Calculated properties

crystal  system  method  mean Born charge of terbium [e]  mean Born charge of zirconium [e]  mean Born charge of oxygen [e]
monoclinic (P21/c) ZrO2 with Tb on 6.25% of the cation sites and compensating vacancies on 1.56% of the O sites  stress-free, one quasi-random Zr30Tb2O63 cell  r2SCAN+rVV10  3.96  5.27  -2.63